Simulation summary

## Ga$_4$N$_2$PAs [P3m1], P3m1 ordered phase, 10% dissimilar pairs
PBEsol+D3(BJ) results
density of states within about 0.4 eV of the Fermi level: 0.071 states/eV per atom

## MnCrSc$_2$CSi$_2$ [Cm], Cm ordered phase, 33% dissimilar pairs
DFT (r2SCAN) results
remark: doubtful
density of states within about 0.4 eV of the Fermi level: 0.471 states/eV per atom
spin polarisation near the Fermi level: 6.91 %
largest spin moment on one atom: 2.008 μB
energy relative to the Cm order with 100% unlike pairs: 12.56 meV/atom

## Zn5Ir6Al [Immm]
DFT-PBEsol results
density of states within about 0.4 eV of the Fermi level: 0.726 states/eV per atom
shear modulus (Hill average): 98.55 GPa
Young's modulus (Hill average): 259.9 GPa
Poisson's ratio (Hill average): 0.319
longitudinal speed of sound in a polycrystal: 4.872 km/s
transverse speed of sound in a polycrystal: 2.514 km/s

## Fe$_6$W$_2$SiGe$_3$ [I4mm], biaxial ε$_∥$ = +2.4%, (001) plane
DFT-PBEsol results
density of states within about 0.4 eV of the Fermi level: 0.708 states/eV per atom
energy relative to the unstrained cell: 16.92 meV/atom
mean in-plane stress, positive in tension: 9.188 GPa

## SnPt3Te8 [P2/m]
DFT (r2SCAN) results
density of states within about 0.4 eV of the Fermi level: 0.341 states/eV per atom

## Ag$_3$Au$_8$ [C2/m], biaxial ε$_∥$ = +3%, (001) plane
OFR2 results
remark: doubtful: the k-mesh, or the interpolation on it, may be too coarse
density of states within about 0.4 eV of the Fermi level: 0.266 states/eV per atom

## NiCu$_2$Co$_2$ [P-1]
hybrid DFT (HSE06) results
density of states within about 0.4 eV of the Fermi level: 0.292 states/eV per atom
spin polarisation near the Fermi level: -31.20 %
largest spin moment on one atom: 1.968 μB

## Pd8CuAuIn6 [I4/mmm], -1.5% uniaxial strain along [100]
DFT (r2SCAN) results
density of states within about 0.4 eV of the Fermi level: 0.322 states/eV per atom
energy relative to the unstrained cell: 0.729 meV/atom
uniaxial stress, positive in tension: -1.117 GPa

## TaZrMg$_2$N$_4$ [Imma], Imma ordered phase, 46% dissimilar pairs
r2SCAN+SOC results
density of states within about 0.4 eV of the Fermi level: 0.208 states/eV per atom

## CrMnB$_4$ [P6/mmm]
optB86b-vdW results
density of states within about 0.4 eV of the Fermi level: 0.567 states/eV per atom
spin polarisation near the Fermi level: 28.59 %
largest spin moment on one atom: 1.708 μB

## PdCoFe$_{10}$ [C2/m], -2% [010] uniaxial strain
hybrid DFT (HSE06) results
density of states within about 0.4 eV of the Fermi level: 0.373 states/eV per atom
spin polarisation near the Fermi level: -47.71 %
largest spin moment on one atom: 3.176 μB

## ZnSc$_6$S$_2$ [P-62m], P-62m ordered phase, 0% dissimilar pairs
DFT (r2SCAN) results
density of states within about 0.4 eV of the Fermi level: 1.061 states/eV per atom

## CoTiSr$_4$O$_8$ [Cmmm]
DFT-PBEsol results
density of states within about 0.4 eV of the Fermi level: 0.320 states/eV per atom
spin polarisation near the Fermi level: -71.69 %
largest spin moment on one atom: 0.693 μB

## tetragonal pentamolybdenum trisilicide [I4/mcm], uniaxial [110] strain of +1.5%, laterally clamped
DFT-PBEsol results
density of states within about 0.4 eV of the Fermi level: 0.662 states/eV per atom
energy relative to the unstrained cell: 4.250 meV/atom
uniaxial stress, positive in tension: 6.568 GPa

## NpSi [P2$_1$/m], biaxial ε$_∥$ = +3%, (100) plane
PBEsol+SOC results
density of states within about 0.4 eV of the Fermi level: 2.172 states/eV per atom
largest spin moment on one atom: 2.913 μB
largest orbital moment on one atom, in size: 1.833 μB

## GaAlCu$_3$NiHf$_2$ [P3m1], (0001) plane strained biaxially by +2.25%, remaining dimensions unchanged
vdW-DF-C09 results
density of states within about 0.4 eV of the Fermi level: 0.433 states/eV per atom

## Ba2Hf13O22 [Cmce], on the lattice of Ba2Ti13O22
DFT (r2SCAN) results
density of states within about 0.4 eV of the Fermi level: 0.214 states/eV per atom

## Ru6CuRhAl16 [C2/m], +3% biaxial strain in (001), no Poisson relaxation
BEEF-vdW results
density of states within about 0.4 eV of the Fermi level: 0.288 states/eV per atom

## Mn$_{12}$Si$_5$ [R32]
DFT (r2SCAN) results
density of states within about 0.4 eV of the Fermi level: 0.696 states/eV per atom
spin polarisation near the Fermi level: -34.88 %
largest spin moment on one atom: 3.490 μB

## Zn$_4$Pt$_4$RhIr$_3$Zr$_4$ [P-43m]
DFT-PBEsol results
density of states within about 0.4 eV of the Fermi level: 0.555 states/eV per atom

## Sn$_4$Ni$_8$CaSr [I422]
N12-SX results
density of states within about 0.4 eV of the Fermi level: 0.411 states/eV per atom

## HgPb3S2SeTe [I4mm]
revTPSS results
density of states within about 0.4 eV of the Fermi level: 0.201 states/eV per atom

## SnMn$_4$Se$_8$ [R-3m], FM state
DFT (LDA) results
density of states within about 0.4 eV of the Fermi level: 0.672 states/eV per atom
spin polarisation near the Fermi level: -2.03 %
largest spin moment on one atom: 3.740 μB

## Sn$_3$As$_2$Se$_3$Te$_3$ [C2/m], using the Sn$_3$Sb$_2$Se$_3$Te$_3$ cell parameters
DFT-PBEsol results
density of states within about 0.4 eV of the Fermi level: 0.397 states/eV per atom

## PdCoIr$_2$Si$_2$ [P3m1], biaxial ε$_∥$ = -3%, (0001) plane
vdW-DF-C09 results
density of states within about 0.4 eV of the Fermi level: 0.660 states/eV per atom
spin polarisation near the Fermi level: -31.49 %
largest spin moment on one atom: 1.314 μB

## VNb$_4$C$_3$ [P6$_3$/mmc], using the Nb$_4$AlC$_3$ cell parameters
DFT (r2SCAN) results
density of states within about 0.4 eV of the Fermi level: 0.404 states/eV per atom
spin polarisation near the Fermi level: 32.51 %
largest spin moment on one atom: 2.087 μB

## AlCo$_8$Nb$_2$Ta [R3m], FM state
DFT-PBEsol results
density of states within about 0.4 eV of the Fermi level: 1.332 states/eV per atom
spin polarisation near the Fermi level: -0.63 %
largest spin moment on one atom: 0.020 μB

## PbGaMg$_4$ [Fd-3m]
BEEF-vdW results
density of states within about 0.4 eV of the Fermi level: 0.355 states/eV per atom

## Sn4Zn2S3Se3 [C2/m], at 6 GPa
AM05 results
density of states within about 0.4 eV of the Fermi level: 0.150 states/eV per atom

## Ag$_2$P$_2$S$_7$ [C2/m]
SCAN+rVV10 results
density of states within about 0.4 eV of the Fermi level: 0.501 states/eV per atom

## NiW$_3$MoSi$_7$ [Pmm2]
DFT (r2SCAN) results
density of states within about 0.4 eV of the Fermi level: 0.473 states/eV per atom

## Sn$_3$VS$_7$Se [P3m1], biaxial ε$_∥$ = -3%, (0001) plane
MVS results
density of states within about 0.4 eV of the Fermi level: 0.262 states/eV per atom
spin polarisation near the Fermi level: 76.04 %
largest spin moment on one atom: 1.267 μB